formula; space group; case; functional; remark; maximum zone-center phonon frequency (no LO-TO splitting) [cm^-1]
ordered Sn0.1Ge0.3Si0.6; R3m; -; PBEsol; without LO-TO splitting; 470
sodium lithium gallium fluoride (Na2LiGaF6); Fm-3m; -; r²SCAN; without LO-TO splitting; 599
ordered Sn0.375Ge0.25Si0.375; P3m1; at 0.5 GPa; GFN1-xTB (tight binding); without LO-TO splitting; 370
Li3CeBi2 intermetallic; P-3m1; -; PBEsol; without LO-TO splitting; 368